1. titanium trialuminide (TiAl3) (I4/mmm, no. 139), vacancy-mediated migration of Co, on Al's site, paired with a vacancy of Al: PBEsol on r²SCAN geometries (remark: not checked against measurements; the host rearranges differently round the pair and the lone vacancy) Eb(solute–vacancy), with Eb > 0 for attraction 0.29 eV
2. tungsten semicarbide (W2C) (P-31m, no. 162), vacancy-mediated migration of Cu, on W's site, paired with a vacancy of W: RPBE on r²SCAN geometries (remark: not checked against measurements) Eb(solute–vacancy), with Eb > 0 for attraction 0.10 eV
3. scandium trialuminide (Al3Sc) (Pm-3m, no. 221), vacancy-mediated migration of Ga, on Al's site, paired with a vacancy of Al: PBEsol on r²SCAN geometries (remark: not checked against measurements) Eb(solute–vacancy), with Eb > 0 for attraction 0.08 eV
4. divanadium nitride (V2N) (P-31m, no. 162), vacancy-mediated migration of Ru, on V's site, paired with a vacancy of V: PBEsol on r²SCAN geometries (remark: not checked against measurements) Eb(solute–vacancy), with Eb > 0 for attraction 0.40 eV